DFT results

- tetragonal Y2AlGe2 (space group #127): r²SCAN CIELAB lightness 79, CIELAB a* 1, CIELAB yellow-blue coordinate b* -1, chroma (C*ab) 1
- tetragonal GdCu2Si2 (space group #139): r²SCAN CIELAB lightness 75, CIELAB a* 3, CIELAB yellow-blue coordinate b* -1, chroma (C*ab) 3
- tetragonal Sr2CaPt2 (space group #127): r²SCAN CIELAB lightness 73, CIELAB a* -3, CIELAB yellow-blue coordinate b* 3, chroma (C*ab) 4
- orthorhombic ordered Sr0.5Ca0.5 (space group #51): r²SCAN CIELAB lightness 80, CIELAB a* 1, CIELAB yellow-blue coordinate b* -3, chroma (C*ab) 3
- tetragonal RhSb2O6 (space group #136): r²SCAN CIELAB lightness 49, CIELAB a* -6, CIELAB yellow-blue coordinate b* 9, chroma (C*ab) 11
- Ta4NiB (space group P4/mcc): r²SCAN CIELAB lightness 79, CIELAB a* 2, CIELAB yellow-blue coordinate b* 3, chroma (C*ab) 4
- hexagonal Mg4Al5 (space group #194): r²SCAN CIELAB lightness 91, CIELAB a* 0.00, CIELAB yellow-blue coordinate b* 2, chroma (C*ab) 2
- tetragonal Sr2MgPd3Al4 (space group #115): r²SCAN CIELAB lightness 88, CIELAB a* -3, CIELAB yellow-blue coordinate b* 13, chroma (C*ab) 14
- CaMgAgGa (space group F-43m): r²SCAN CIELAB lightness 88, CIELAB a* -3, CIELAB yellow-blue coordinate b* 7, chroma (C*ab) 8
- Ba2SbAs (space group Cm): r2SCAN+rVV10 CIELAB lightness 65, CIELAB a* -2, CIELAB yellow-blue coordinate b* 0.00, chroma (C*ab) 2
- orthorhombic WRhIr2 (space group #38): r²SCAN CIELAB lightness 82, CIELAB a* -1, CIELAB yellow-blue coordinate b* -2, chroma (C*ab) 2
- Nb3Ru3Pd2 (space group Pmmm): r²SCAN CIELAB lightness 84, CIELAB a* -2, CIELAB yellow-blue coordinate b* 4, chroma (C*ab) 4
- monoclinic AgZn4Ga5 (space group #12): r²SCAN CIELAB lightness 93, CIELAB a* 0.00, CIELAB yellow-blue coordinate b* 0.00, chroma (C*ab) 1
- MnF3 (space group Pm-3m): r2SCAN+U CIELAB lightness 89, CIELAB a* -21, CIELAB yellow-blue coordinate b* 30, chroma (C*ab) 36
- orthorhombic Sr2ZnSn3 (space group #25): r²SCAN CIELAB lightness 74, CIELAB a* -5, CIELAB yellow-blue coordinate b* 0.00, chroma (C*ab) 5
- Sc3NiZn8 (space group R3m): r²SCAN CIELAB lightness 80, CIELAB a* 5, CIELAB yellow-blue coordinate b* 2, chroma (C*ab) 6
- hexagonal LaPd2Bi (space group #194): r²SCAN CIELAB lightness 65, CIELAB a* -5, CIELAB yellow-blue coordinate b* -9, chroma (C*ab) 10
- monoclinic La6Si2SbTe3 (space group #12): r2SCAN+rVV10 CIELAB lightness 64, CIELAB a* -2, CIELAB yellow-blue coordinate b* -2, chroma (C*ab) 3
- trigonal ordered Hf0.75Ti0.25As (space group #156): r²SCAN CIELAB lightness 74, CIELAB a* 2, CIELAB yellow-blue coordinate b* 8, chroma (C*ab) 9
- rhombohedral Mg2Ni3Ga2 (space group #166): r²SCAN CIELAB lightness 79, CIELAB a* 3, CIELAB yellow-blue coordinate b* 17, chroma (C*ab) 18
- monoclinic La3Ni4Al7 (space group #12): r²SCAN CIELAB lightness 80, CIELAB a* 2, CIELAB yellow-blue coordinate b* 3, chroma (C*ab) 4
- monoclinic Au5Al (space group #12): r²SCAN CIELAB lightness 87, CIELAB a* 1, CIELAB yellow-blue coordinate b* 15, chroma (C*ab) 15
- monoclinic Ba2Ir2Sn (space group #15): r²SCAN CIELAB lightness 75, CIELAB a* 0.00, CIELAB yellow-blue coordinate b* 3, chroma (C*ab) 3
- tetragonal Nb3Ga2 (space group #127): r²SCAN CIELAB lightness 76, CIELAB a* 1, CIELAB yellow-blue coordinate b* 1, chroma (C*ab) 1
- tetragonal SrCa2GaN (space group #123): r2SCAN+rVV10 CIELAB lightness 58, CIELAB a* 0.00, CIELAB yellow-blue coordinate b* -2, chroma (C*ab) 2
- tetragonal Ca5AgZn4 (space group #123): r²SCAN CIELAB lightness 76, CIELAB a* 2, CIELAB yellow-blue coordinate b* -3, chroma (C*ab) 3
- ScVRu2 (space group Fm-3m): r²SCAN CIELAB lightness 81, CIELAB a* 5, CIELAB yellow-blue coordinate b* -5, chroma (C*ab) 7
- SrCaPdAu (space group Amm2): r²SCAN CIELAB lightness 78, CIELAB a* 2, CIELAB yellow-blue coordinate b* 6, chroma (C*ab) 6
- LaPtP (space group P63/mmc): r²SCAN CIELAB lightness 68, CIELAB a* 6, CIELAB yellow-blue coordinate b* -1, chroma (C*ab) 6
- rhombohedral Ca2Cu2Zn15 (space group #166): r²SCAN CIELAB lightness 85, CIELAB a* 1, CIELAB yellow-blue coordinate b* -1, chroma (C*ab) 2
- tetragonal BaPdZnSb2 (space group #129): r2SCAN+rVV10 CIELAB lightness 69, CIELAB a* 6, CIELAB yellow-blue coordinate b* -7, chroma (C*ab) 9
- orthorhombic ordered Hf0.5Ti0.5Si (space group #26): r²SCAN CIELAB lightness 74, CIELAB a* 2, CIELAB yellow-blue coordinate b* 3, chroma (C*ab) 4